Formula  Symmetry  Case  Method  Remark  Result
tetragonal Nb4N3  I4/mmm  Li diffusion via vacancies, Nb sublattice, paired with V_Nb, rich limits at the elemental references or the onset of spontaneous vacancy formation, other compounds not considered  RPBE on r²SCAN geometries  the same calculation in r2SCAN missed its lab check; diffusion in real samples may be far faster  Ea for diffusion, equilibrium cv, Nb-rich 4.68 eV; Ea for diffusion, equilibrium cv, N-rich 3.31 eV
cubic RuSi  Pm-3m  Fe diffusion via vacancies, Si sublattice, paired with V_Si, rich limits at the elemental references or the onset of spontaneous vacancy formation, other compounds not considered  PBEsol on r²SCAN geometries  the same calculation in r2SCAN missed its lab check; diffusion in real samples may be far faster  Ea for diffusion, equilibrium cv, Ru-rich 3.18 eV; Ea for diffusion, equilibrium cv, Si-rich 4.10 eV
cubic AuAl2  Fm-3m  Co diffusion via vacancies, Al sublattice, paired with V_Al, rich limits at the elemental references or the onset of spontaneous vacancy formation, other compounds not considered  optB86b-vdW on r²SCAN geometries  the same calculation in r2SCAN missed its lab check; diffusion in real samples may be far faster  Ea for diffusion, equilibrium cv, Au-rich 1.77 eV; Ea for diffusion, equilibrium cv, Al-rich 2.43 eV
orthorhombic ZrSi2  Cmcm  Pt diffusion via vacancies, on Zr's site, paired with a Zr vacancy, axes c < a < b, rich limits from the pure elements or spontaneous vacancy formation, competing phases ignored  PBEsol on r²SCAN geometries  the same calculation in r2SCAN missed its lab check; diffusion in real samples may be far faster  Ea for diffusion, equilibrium cv, Zr-rich 7.08 eV; Ea for diffusion, equilibrium cv, Si-rich 4.80 eV
hexagonal Zr  P6_3/mmc  Ir diffusion via vacancies, on the Zr sublattice, in a pair with one Zr vacancy  optB86b-vdW on r²SCAN geometries  the same calculation in r2SCAN missed its lab check on differences between solutes  activation energy of diffusion with equilibrium vacancies 2.89 eV; Q at fixed vacancy concentration 0.73 eV
hexagonal WC  P-6m2  Sb diffusion via vacancies, W sublattice, paired with V_W, rich limits at the elemental references or the onset of spontaneous vacancy formation, other compounds not considered  PBEsol on r²SCAN geometries  the same calculation in r2SCAN missed its lab check; diffusion in real samples may be far faster  Ea for diffusion, equilibrium cv, W-rich 10.23 eV; Ea for diffusion, equilibrium cv, C-rich 9.74 eV
hexagonal Ti2AlN  P6_3/mmc  Ta diffusion via vacancies, on the Al sublattice, in a pair with one Al vacancy  RPBE on r²SCAN geometries  the same calculation in r2SCAN missed its lab check; diffusion in real samples may be far faster  Ea for diffusion, equilibrium cv, vs. bulk Al 3.79 eV
hexagonal TaN  P-6m2  Sb diffusion via vacancies, Ta sublattice, paired with V_Ta, rich limits at the elemental references or the onset of spontaneous vacancy formation, other compounds not considered  r2SCAN meta-GGA  this method missed its lab check; diffusion in real samples may be far faster  Ea for diffusion, equilibrium cv, Ta-rich 6.94 eV; Ea for diffusion, equilibrium cv, N-rich 4.28 eV
W  Pm-3n  Mo migration by the vacancy mechanism, on W's site, paired with a vacancy of W  optB86b-vdW on r²SCAN geometries  the same calculation in r2SCAN missed its lab check on differences between solutes  activation energy of diffusion with equilibrium vacancies 6.30 eV; Q at fixed vacancy concentration 2.69 eV
hexagonal HfB2  P6/mmm  Nb diffusion via vacancies, Hf sublattice, paired with V_Hf, rich limits at the elemental references or the onset of spontaneous vacancy formation, other compounds not considered  r2SCAN meta-GGA  this method missed its lab check; may not be converged with the cell's size; diffusion in real samples may be far faster  Ea for diffusion, equilibrium cv, Hf-rich 11.37 eV; Ea for diffusion, equilibrium cv, B-rich 8.16 eV
hexagonal Re  P6_3/mmc  Rh diffusion via vacancies, on the Re sublattice, in a pair with one Re vacancy  optB86b-vdW on r²SCAN geometries  the same calculation in r2SCAN missed its lab check on differences between solutes  activation energy of diffusion with equilibrium vacancies 5.32 eV; Q at fixed vacancy concentration 1.98 eV
cubic HfC  Fm-3m  Fe diffusion via vacancies, Hf sublattice, paired with V_Hf, rich limits at the elemental references or the onset of spontaneous vacancy formation, other compounds not considered  optB86b-vdW on r²SCAN geometries  the same calculation in r2SCAN missed its lab check; a lower path may be missing; diffusion in real samples may be far faster  Ea for diffusion, equilibrium cv, Hf-rich 11.22 eV; Ea for diffusion, equilibrium cv, C-rich 9.80 eV
cubic ScAl  Pm-3m  Nb diffusion via vacancies, Al sublattice, paired with V_Al, rich limits at the elemental references or the onset of spontaneous vacancy formation, other compounds not considered  optB86b-vdW on r²SCAN geometries  the same calculation in r2SCAN missed its lab check; the whole cell distorts, so it may depend on the cell's size; an upper bound; diffusion in real samples may be far faster  Ea for diffusion, equilibrium cv, Sc-rich 3.28 eV; Ea for diffusion, equilibrium cv, Al-rich 4.23 eV
cubic NiSi2  Fm-3m  Rh diffusion via vacancies, Si sublattice, paired with V_Si, rich limits at the elemental references or the onset of spontaneous vacancy formation, other compounds not considered  RPBE on r²SCAN geometries  the same calculation in r2SCAN missed its lab check; a lower, disordered structure isn't counted; may not be converged with the cell's size; an upper bound; diffusion in real samples may be far faster  Ea for diffusion, equilibrium cv, Ni-rich 1.64 eV; Ea for diffusion, equilibrium cv, Si-rich 2.11 eV
orthorhombic MoN  Pnma  Pd diffusion via vacancies, substituting for Mo, with an Mo vacancy partner, cell setting b < c < a, rich conditions bounded by the elemental phases or by spontaneous vacancy formation, other compounds neglected  PBEsol on r²SCAN geometries  the same calculation in r2SCAN missed its lab check; the perfect host can distort, which makes this less sure; a structure wasn't relaxed in its final electronic state; diffusion in real samples may be far faster  Ea for diffusion, equilibrium cv, Mo-rich 3.78 eV; Ea for diffusion, equilibrium cv, N-rich 2.71 eV
NbSi2  P6222  Pd migration by the vacancy mechanism, on Nb's site, paired with a vacancy of Nb, rich limits set by the pure elements or spontaneous vacancies, ignoring other compounds  RPBE on r²SCAN geometries  the same calculation in r2SCAN missed its lab check; an upper bound; diffusion in real samples may be far faster  Ea for diffusion, equilibrium cv, Nb-rich 7.90 eV; Ea for diffusion, equilibrium cv, Si-rich 6.32 eV
cubic PtAl2  Fm-3m  Nb diffusion via vacancies, Al sublattice, paired with V_Al, rich limits at the elemental references or the onset of spontaneous vacancy formation, other compounds not considered  RPBE on r²SCAN geometries  the same calculation in r2SCAN missed its lab check; diffusion in real samples may be far faster  Ea for diffusion, equilibrium cv, Pt-rich 1.84 eV; Ea for diffusion, equilibrium cv, Al-rich 3.16 eV
Ti3SiC2  P63/mmc  K migration by the vacancy mechanism, on Si's site, paired with a vacancy of Si  RPBE on r²SCAN geometries  the same calculation in r2SCAN missed its lab check; diffusion in real samples may be far faster  Ea for diffusion, equilibrium cv, vs. bulk Si 2.83 eV
orthorhombic Mo2C  Pbcn  Pt diffusion via vacancies, Mo-site substitution plus Mo vacancy, a < c < b cell convention, element-rich limits at the elemental phases or spontaneous vacancy onset, ignoring other compounds  r2SCAN meta-GGA  this method missed its lab check; diffusion in real samples may be far faster  Ea for diffusion, equilibrium cv, Mo-rich 4.79 eV; Ea for diffusion, equilibrium cv, C-rich 4.54 eV
cubic TiN  Fm-3m  Os diffusion via vacancies, N sublattice, paired with V_N, rich limits at the elemental references or the onset of spontaneous vacancy formation, other compounds not considered  optB86b-vdW on r²SCAN geometries  the same calculation in r2SCAN missed its lab check; diffusion in real samples may be far faster  Ea for diffusion, equilibrium cv, Ti-rich 2.41 eV; Ea for diffusion, equilibrium cv, N-rich 4.93 eV
Ni2Al3  P-3m1  Y migration by the vacancy mechanism, on Ni's site, paired with a vacancy of Ni, rich limits set by the pure elements or spontaneous vacancies, ignoring other compounds  PBEsol on r²SCAN geometries  the same calculation in r2SCAN missed its lab check; diffusion in real samples may be far faster  Ea for diffusion, equilibrium cv, Ni-rich 3.68 eV; Ea for diffusion, equilibrium cv, Al-rich 2.13 eV
NbN  P-6m2  Cd migration by the vacancy mechanism, on N's site, paired with a vacancy of N, rich limits set by the pure elements or spontaneous vacancies, ignoring other compounds  PBEsol on r²SCAN geometries  the same calculation in r2SCAN missed its lab check; an upper bound; a structure wasn't relaxed in its final electronic state; diffusion in real samples may be far faster  Ea for diffusion, equilibrium cv, Nb-rich 3.99 eV; Ea for diffusion, equilibrium cv, N-rich 6.65 eV
orthorhombic IrSi  Pnma  Zr diffusion via vacancies, substitutional on the Ir site, paired with an Ir vacancy, b < a < c setting, chemical potentials limited by the elemental phases or spontaneous vacancy formation, competing compounds neglected  RPBE on r²SCAN geometries  the same calculation in r2SCAN missed its lab check; may not be converged with the cell's size; diffusion in real samples may be far faster  Ea for diffusion, equilibrium cv, Ir-rich 3.60 eV; Ea for diffusion, equilibrium cv, Si-rich 2.27 eV
cubic RhAl  Pm-3m  Cu diffusion via vacancies, Al sublattice, paired with V_Al, rich limits at the elemental references or the onset of spontaneous vacancy formation, other compounds not considered  r2SCAN meta-GGA  this method missed its lab check; diffusion in real samples may be far faster  Ea for diffusion, equilibrium cv, Rh-rich 2.52 eV; Ea for diffusion, equilibrium cv, Al-rich 4.30 eV